PET-OMat-S (machine-learned potential) predicts that MnCo4Te6 [No. 148] (-3% (0001) biaxial strain) (remark: not the ground state) has an E_strained − E_unstrained of 12.05 meV per atom and an average in-plane stress (tensile positive) of -3.391 GPa. r²SCAN gives CoNiIn12 [No. 139] ((110) plane strained biaxially by +1.5%, remaining dimensions unchanged) (remark: doubtful) an E_strained − E_unstrained of 3.963 meV per atom. LDA gives half-Heusler YNiSb ((001) plane strained biaxially by +1.6%, remaining dimensions unchanged) an E_strained − E_unstrained of 8.241 meV per atom and an average in-plane stress (tensile positive) of 4.039 GPa. PET-OMAD-S (machine-learned potential) gives Sr4Pd8Bi3Sb [Fmm2] (+3% biaxial strain in the (010) plane) an E_strained − E_unstrained of 12.56 meV per atom and an average in-plane stress (tensile positive) of 2.776 GPa. rVV10 gives alpha-arsenic (uniaxial strain ∥ [1-100]: +2%, transverse dimensions constant) an E_strained − E_unstrained of 3.496 meV per atom and an axial stress under uniaxial loading (tensile positive) of 2.363 GPa. MACE-MPA-0 (machine-learned potential) gives UCo5Si3 [No. 123] (+1.5% (001) biaxial strain) an E_strained − E_unstrained of 2.775 meV per atom and an average in-plane stress (tensile positive) of 2.335 GPa. MACE-MPA-0 (machine-learned potential) gives ScHfCoNi [F-43m] (+3.38% shear strain between [001] and [110]) an E_strained − E_unstrained of 2.762 meV per atom and a stress in shear of 1.661 GPa. GGA-PBEsol gives ordered Zr0.75Ti0.25O2 [No. 121] ((001) plane strained biaxially by +1.6%, remaining dimensions unchanged) an E_strained − E_unstrained of 8.906 meV per atom and an average in-plane stress (tensile positive) of 8.414 GPa. PET-MAD-S 1.6 (machine-learned potential) gives ZrCu3S4 [P-43m] (-0.5% biaxial strain in the (001) plane) an E_strained − E_unstrained of 0.290 meV per atom and an average in-plane stress (tensile positive) of -0.442 GPa. r²SCANh+SOC gives SnSi4Ge4C [No. 8] (+1.5% (100) biaxial strain) an E_strained − E_unstrained of 5.398 meV per atom and an average in-plane stress (tensile positive) of 2.855 GPa. PET-OMat-S (machine-learned potential) gives In4Al2NAs5 [No. 156] (-3% (0001) biaxial strain) an E_strained − E_unstrained of 16.86 meV per atom and an average in-plane stress (tensile positive) of -3.699 GPa. PET-OMat-S (machine-learned potential) gives Sc4TiCd5 [No. 123] (+0.5% (110) biaxial strain) an E_strained − E_unstrained of 0.484 meV per atom and an average in-plane stress (tensile positive) of 0.717 GPa.